Calculated properties

We ran r²SCAN on Ca₃CrN₄ (Pbca) and found that its field gradient Vzz (Cr) is -1.47 ×10²¹ V/m², its field gradient's asymmetry (Cr) is 0.78, its quadrupole coupling size (Cr) is 5.32 MHz and its highest NQR line (Cr) is 2.92 MHz. When Cs₃Sr₂Br₅Cl₂ (I4/mmm) is calculated with r2SCAN+rVV10, the energy above hull is 73 meV/atom, the cohesive energy is 3.67 eV/atom and the density is 3.47 g/cm³. We ran r2SCAN+U+rVV10 on TlSnVBr6 (P312) and found that its magnetic moment is 0.00 μB per atom. We ran r²SCAN on MgTiRh₂ (P4/mmm) and found that its resistivity times mean free path along worst axis is 52.8 ×10⁻¹⁶ Ω m². When LaAg₆Zn₆ (Immm) is calculated with r²SCAN, the width of hyperbolic range is 0.00 eV and the mean interband ε2 from 800 to 2500 nm is 53. We ran r2SCAN+rVV10 shifted to the HSE06 gap on SO₃ (sulfur trioxide) (Ama2) and found that its refractive index at 589 nm (along a) is 1.63, its refractive index at 589 nm (along b) is 1.69 and its refractive index at 589 nm (along c) is 1.68. When Sr₂CuO₂IBr (I4mm) is calculated with r2SCAN+U+rVV10, the sizes of spin moments (with spin-orbit coupling, Cu) is 0.58 μB. We ran r²SCAN on Lu(OH)₃ (lutetium hydroxide) (R3̄) and found that its electron density of states mass is 0.47 m_e, its effective density of conduction states at 300 K is 8e+18 per cm³, its distance to the next conduction band is 1.85 eV, its hole mass is 2.9 m_e, its hole density of states mass is 7.5 m_e and its effective density of valence states at 300 K is 5.1e+20 per cm³. When ScGeTe₃ (P2₁/m) is calculated with r2SCAN+rVV10, the formation energy is -0.68 eV per atom. We ran r2SCAN+U+rVV10 on Tl2Cu3(AsF6)F6 (R-3m) and found that its nearest neighbours (As–F) is 1.74 Å, its nearest neighbours (Cu–F) is 1.94 Å and its nearest neighbours (Tl–F) is 2.65 Å. When Cs₃Ta(O₂)₄ (cesium tetraperoxotantalate) (I4̄2m) is calculated with r²SCAN, the electron mass (in the ab plane) is 2.1 m_e and the electron mass (along c) is 0.73 m_e. When MgCdTe₂ (R3m) is calculated with r2SCAN+rVV10, the shear modulus is 13.3 GPa, the Young's modulus is 35.9 GPa, the Poisson ratio is 0.35, the density is 4.79 g/cm³, the hydrostatic bulk modulus is 40.5 GPa and the universal anisotropy index is 0.98. When PrFe2Ge2 (I4/mmm) is calculated with r²SCAN, the shear modulus is 52.1 GPa, the Young's modulus is 134 GPa, the Poisson ratio is 0.29, the density is 7.41 g/cm³, the hydrostatic bulk modulus is 104 GPa and the universal anisotropy index is 0.24. We ran r²SCAN on La2ScIn2 (C2/m) and found that its magnetisation is 0.023 T and its spin polarisation at Fermi level is 11 %. We ran r²SCAN on HfFeAl (Imma) and found that its width of hyperbolic range is 0.00 eV and its mean interband ε2 from 800 to 2500 nm is 35. We ran r2SCAN with spin–orbit coupling on MgTa₂Rh₃Sb₃ (Cc) and found that its r2SCAN gap with the coupling is 1.07 eV. We ran r2SCAN with spin–orbit coupling on CeRhSb (F-43m) and found that its valence split off energy is 0.017 eV, its valence spin splitting is 0.00 meV and its conduction spin splitting is 3 meV. We ran r²SCAN on Ca₆O₅F (C2/m) and found that its electrons per atom (filled shells, O 2p) is 5.4, its band centre from the Fermi level (filled shells, O 2p) is -6.05 eV, its electrons per atom (filled shells, F 2p) is 5.8 and its band centre from the Fermi level (filled shells, F 2p) is -10.06 eV. When Mn₂GaN (C2/m) is calculated with r²SCAN, the absorption of a small sphere in water (400 to 700 nm) is 16 μm²/μm³ and the absorption of a small sphere in water (700 to 1350 nm) is 5.0 μm²/μm³. When Zr₂TiPd (P4/mmm) is calculated with r²SCAN, the absorption of a small sphere in water (400 to 700 nm) is 17 μm²/μm³ and the absorption of a small sphere in water (700 to 1350 nm) is 4.1 μm²/μm³. When delafossite LuAgO₂ (R3̄m) is calculated with r²SCAN, the r2SCAN gap without the coupling is 2.48 eV. When K2TeSe2 (Cmc21) is calculated with r2SCAN+rVV10, the distance to the next valence band is 0.41 eV. We ran r²SCAN on SrAg₂GaSn (Imm2) and found that its electrons per atom (filled shells, Ag 4d) is 9.8, its band centre from the Fermi level (filled shells, Ag 4d) is -5.10 eV, its electrons per atom (filled shells, Ga 4s) is 1.4, its band centre from the Fermi level (filled shells, Ga 4s) is -6.43 eV, its electrons per atom (filled shells, Ga 4p) is 2.7 and its band centre from the Fermi level (filled shells, Ga 4p) is -2.61 eV. When HfZrTiAg (P4mm) is calculated with r²SCAN, the electrons per atom (filled shells, Hf 5d) is 3.2, the band centre from the Fermi level (filled shells, Hf 5d) is -1.59 eV, the electrons per atom (filled shells, Zr 4d) is 3.3, the band centre from the Fermi level (filled shells, Zr 4d) is -1.36 eV, the electrons per atom (filled shells, Ti 3d) is 2.8 and the band centre from the Fermi level (filled shells, Ti 3d) is -1.21 eV. When Ti3As2 (Pnma) is calculated with r²SCAN, the nearest neighbours (Ti–As) is 2.54 Å. When K₂BaPaTe₄ (P2/m) is calculated with r2SCAN+rVV10, the sizes of spin moments (with spin-orbit coupling, Pa) is 0.97 μB. We ran r²SCAN on Sr₄Th₃PuN₈ (R3̄m) and found that its magnetisation is 0.16 T. We ran r2SCAN+rVV10 on Tl₂AuCl₄ (P4/mmm) and found that its sizes of spin moments (with spin-orbit coupling, Au) is 0.41 μB. We ran r2SCAN+rVV10 on La₄N₂S₃ (C2/m) and found that its energy above hull is 15 meV/atom, its cohesive energy is 6.19 eV/atom and its density is 5.04 g/cm³. We ran r²SCAN on Ni3RuSi4 (Pm) and found that its resistivity times mean free path along worst axis is 52.7 ×10⁻¹⁶ Ω m². We ran r2SCAN+rVV10 on SnAsSe₃ (P6₃mc) and found that its width of hyperbolic range is 0.00 eV and its mean interband ε2 from 800 to 2500 nm is 11. When Sr₄Bi₂O (P2₁/m) is calculated with r2SCAN+rVV10, the nearest neighbours (Sr–O) is 2.29 Å and the nearest neighbours (Sr–Bi) is 3.28 Å.